crystal, case, method, remark, E(parent bulk) − E(monoclinic P21/c bulk) [meV per cation]
unsupported 4-cation-layer (001) slab cleaved from ferroelectric o-HfO2 (Pca21), "bulk P ∥ c, clean slab, +/− faces set by P as cut", PBEsol on r2SCAN+rVV10 geometries, not checked against measurements, 60.0